Formula  Space group  Theory  Mean atomic volume [Å³/atom]
BeCO₃  P3₁21  r²SCAN+rVV10  8.6